Calculated properties

Cs2Gd6N2Te7 (C2/m, monoclinic), T = 600 K; r²SCAN+rVV10; third-order force as a percentage of the second-order force for classical thermal displacements 25; 100 × τ_4ph⁻¹/τ_total⁻¹ for heat-carrying modes 23; percentage contribution of tunneling to thermal conductivity 23
PdF3 (palladium fluoride) (P321, trigonal); DFT-r2SCAN; average phonon wavenumber 254 cm^-1; TD derived from the average phonon frequency 488 K; largest gap in the vibrational density of states (VDOS) 55 cm^-1; zero-point energy correction 47.3 meV/atom; heat capacity per unit mass at constant volume and 298 K 0.526 J g⁻¹ K⁻¹
YAl2N3 (yttrium aluminum nitride) (Cmc21, orthorhombic); DFT-r2SCAN; largest ωLO among the polar modes 843 cm^-1
AuSeO3 (P-1, triclinic), hole-type charge carriers; HSE06 with spin–orbit coupling; Seebeck coefficient at 900 K and a carrier concentration of 1e+18 cm⁻³ 766 uV/K; Seebeck coefficient at 900 K and a carrier concentration of 1e+19 cm⁻³ 567 uV/K; Seebeck coefficient at 900 K and a carrier concentration of 1e+20 cm⁻³ 369 uV/K; Seebeck coefficient at 900 K and a carrier concentration of 1e+21 cm⁻³ 171 uV/K
CaAl2Ge2 (P-3m1); r²SCAN with spin–orbit coupling (remark: The undoped crystal's own electrons and holes change the coefficient by 10 μV/K or more up to 10²⁰ per cm³ at 300 K, up to 10²⁰ at 600 K and up to 10²⁰ at 900 K, and the second set's often at heavier doping and lower temperature too. Those values, of which some even have their sign reversed, hang on the overlap, and on giving electrons and holes the same relaxation time. r2SCAN can close a real gap. HSE06 gives these bands no gap); undoped Seebeck coefficient α at 300 K (scattering rate ∝ DOS) -26 uV/K; undoped Seebeck coefficient α at 600 K (scattering rate ∝ DOS) -33 uV/K; undoped Seebeck coefficient α at 900 K (scattering rate ∝ DOS) -40 uV/K
GaSe2 (gallium selenide) (Pm, monoclinic); r²SCAN+rVV10 (remark: has imaginary modes; without LO-TO splitting); highest phonon wavenumber at q = 0 (without LO–TO splitting) 291 cm^-1
Sr2Sb2O2Se3 (C2/m, monoclinic), hole-type charge carriers; HSE06 with spin–orbit coupling; Seebeck coefficient at 300 K and a carrier concentration of 1e+18 cm⁻³ 408 uV/K; Seebeck coefficient at 300 K and a carrier concentration of 1e+19 cm⁻³ 218 uV/K; Seebeck coefficient at 300 K and a carrier concentration of 1e+20 cm⁻³ 83 uV/K; Seebeck coefficient at 300 K and a carrier concentration of 1e+21 cm⁻³ 31 uV/K
C4H8N2O6U (C2/c, monoclinic); r²SCAN and r²SCAN+rVV10; largest ωLO among the polar modes 3422 cm^-1
4H-SnSe2 (P63mc); r²SCAN and r²SCAN+rVV10 (remark: signs depend on the cell's orientation); linear electrooptic coefficient r51 (ionic term) 0.14 pm/V; linear electrooptic coefficient r13 (ionic term) 0.12 pm/V; linear electrooptic coefficient r33 (ionic term) 0.28 pm/V
ErMnO3 (erbium manganese oxide) (Pnma, orthorhombic); r²SCAN+U; Er a-axis RMS displacement at 298 K 0.061 Å; rms displacement of Er along the b axis at 298 K 0.070 Å; rms vibrational amplitude of erbium in the c direction at 298 K 0.068 Å; Mn a-axis RMS displacement at 298 K 0.068 Å; rms displacement of Mn along the b axis at 298 K 0.058 Å; rms vibrational amplitude of manganese in the c direction at 298 K 0.060 Å
K2Cd(N3)4 (C2/m); DFT-r2SCAN; electronic contribution to the dielectric constant 2.65; ionic contribution to the dielectric constant 3.59; refractive index 1.63; birefringence 0.446; reflectance R (hν < Eg) 0.057; high-frequency polarizability α∞ 20.3 Å³ per formula unit
NiC2O4 (P21/c), at 600 K; r²SCAN+U; lattice contribution to the thermal conductivity parallel to a 6.1 W m⁻¹ K⁻¹; lattice thermal conductivity κl in the b direction 2.5 W m⁻¹ K⁻¹; κL,c 3.3 W m⁻¹ K⁻¹
La3NiPd2Sn3 (P-62m); PBEsol with spin–orbit coupling; energy of the highest-frequency phonon mode 24 meV
W2Ga5 intermetallic (P4/mbm, tetragonal); DFT-r2SCAN; maximum phonon frequency 267 cm^-1; average phonon wavenumber 151 cm^-1; TD derived from the average phonon frequency 289 K; largest gap in the vibrational density of states (VDOS) 0 cm^-1; zero-point energy correction 28.0 meV/atom; heat capacity per unit mass at constant volume and 298 K 0.232 J g⁻¹ K⁻¹
ZnSn2F6 (zinc tin fluoride) (P21/c, monoclinic), T = 300 K; DFT-r2SCAN; median mean free path of heat-carrying phonons 6.5 nm; median group speed of heat-conducting phonon modes 1.3 km s⁻¹; median τ of heat-carrying phonons 4.9 ps
jimboite (Mn3(BO3)2); PBEsol+U; total (electronic + ionic) dielectric constant 11